[r2SCAN] Si7C in C2/m, biaxial ε∥ = +2.25%, (001) plane: density of states within about 0.4 eV of the Fermi energy = 0.065 states/eV per atom, E_strained − E_unstrained = 12.90 meV/atom, half-trace of the in-plane stress tensor (compression negative) = 5.120 GPa